Calculated properties

Compound, Space group, Case, Functional, Result
Na3CoO4, Pmn21, -, r2SCAN+U, net magnetization 0.50 μB per atom
LaPt5, No. 191, -, PBE, volumetric mass density 16.20 g/cm^3; E_compound − E_competing phases -94 meV per atom; cohesive energy of the solid 6.08 eV/atom; DOS(EF) 0.72 per eV per atom
BeMn(BO3)2, No. 148, -, r2SCAN+U, bulk elastic modulus 197 GPa
PdUO4, No. 14, -, r2SCAN, net magnetization 0.00 μB per atom
Li4OsO5, No. 2, -, r2SCAN, volumetric mass density 5.67 g/cm^3; E_compound − E_competing phases -22 meV per atom; cohesive energy of the solid 4.70 eV/atom
NaPS3, No. 4, -, r2SCAN, volumetric mass density 2.08 g/cm^3; E_compound − E_competing phases 9 meV per atom; cohesive energy of the solid 3.35 eV/atom
KMn2AsTe, No. 107, -, r2SCAN+rVV10, "maximum on-site magnetic moment 4.01 Bohr magnetons; magnetisation μ0M 0.00 T; lowest energy among non-FM spin configurations, referenced to FM -402 meV per magnetic atom"
Hf3Os2Pt7, No. 123, -, r2SCAN, modulus of rigidity (G) 130 GPa; E-modulus 334 GPa
CaCdSn, P-62m, -, r2SCAN, net magnetization 0.00 μB per atom
NaLaAu4O8, I-4, -, r2SCAN, heat of formation -1.13 eV/atom
CsAgCdSe2, No. 67, -, r2SCAN+rVV10, atomic volume 30.2 Å³/atom
SrGe2S5, No. 5, -, r2SCAN, net magnetization 0.00 μB per atom
PbLa2MnO6, Fm-3m, -, r2SCAN+U, net magnetization 0.00 μB per atom
KNaAs2Te2O12, No. 3, -, r2SCAN+rVV10, volumetric mass density 4.53 g/cm^3; cohesive energy of the solid 4.07 eV/atom
Li4Fe2O7(O2), No. 1, -, PBE, "maximum on-site magnetic moment 1.17 Bohr magnetons; magnetisation μ0M 0.00 T; lowest energy among non-FM spin configurations, referenced to FM -19 meV per magnetic atom"
Cs3LaF6, No. 225, -, PBE, heat of formation -3.24 eV/atom
La2CeO5, No. 62, temperature: 300, "Boltzmann equation in PET-OMat, on a structure that the potential relaxed and DFT didn't", "wave-like tunneling fraction of κL at 300 K from the Boltzmann transport equation with a machine learning potential 24 %; fractional four-phonon scattering rate Γ4/Γ_tot of heat-carrying phonons at 300 K from the Boltzmann transport equation (BTE) using an ML interatomic potential 3 %; Λ50 at 300 K (phonon BTE, MLIP) 10.2 nm; κph(300 K) along a from Boltzmann transport with a machine-learned force field 2.19 W/m-K; lattice contribution to the thermal conductivity along b at 300 K (Boltzmann transport, ML interatomic potential) 3.66 W/m-K; lattice thermal conductivity along the c axis at 300 K (BTE, MLIP) 2.43 W/m-K"
Mn2CoAs2, No. 72, -, r2SCAN, computed band gap 0.00 eV
KLaTc2O6, No. 63, -, r2SCAN, "maximum on-site magnetic moment 1.48 Bohr magnetons; magnetisation μ0M 0.00 T; lowest energy among non-FM spin configurations, referenced to FM -343 meV per magnetic atom"
Rb2CoF6, Fm-3m, -, r2SCAN+U, computed lowest direct bandgap 2.40 eV
CaAs, No. 189, -, PBE, net magnetization 0.00 μB per atom
Lu4N2S3, No. 12, -, r2SCAN, volumetric mass density 7.73 g/cm^3; E_compound − E_competing phases 15 meV per atom; cohesive energy of the solid 6.17 eV/atom
TiSeI, P21/m, -, r2SCAN+rVV10, atomic volume 27.1 Å³/atom
MnPd3H, Pm-3m, -, r2SCAN, heat of formation -0.34 eV/atom
AcPaO4, No. 166, -, r2SCANh, heat of formation -3.99 eV/atom
CdXe2Br2, P-3m1, gap: HSE06, the Bethe-Salpeter equation (on r2SCAN's bands), S1 exciton binding energy (BSE) 0.864 eV; energy of the first bright exciton relative to the lowest singlet exciton 349 meV; total oscillator strength density of the lowest-lying bright exciton 2.54 per nm³; exciton singlet–triplet splitting 212.3 meV
MoHg2P2S2, No. 156, -, r2SCAN+rVV10, atomic volume 21.1 Å³/atom
WOCl3, C2/m, -, PBE, net magnetization 0.00 μB per atom
SrTc2As2, No. 139, -, r2SCAN+rVV10, atomic volume 20.3 Å³/atom
Cu6SnWS8, No. 216, -, r2SCAN, net magnetization 0.00 μB per atom
Na4CuAuAs2, C2/m, -, HSE06, computed lowest direct bandgap 1.09 eV
NiMnAl2O6, No. 146, -, r2SCAN+U, bulk elastic modulus 235 GPa